crystal; system; method; ground-state QTAIM charge of Si [e]; Bader charge on core-ionised Si, counting the hole's positive charge [e]
β-Si3N4(0001) with 6.0 F and 6.0 NH per nm²; "surface Si atom (bonded to 4 N; 2.7 Å below the surface's top heavy atom; one of 9 alike)"; r2SCAN on r2SCAN+rVV10 geometries; 3.09; 3.08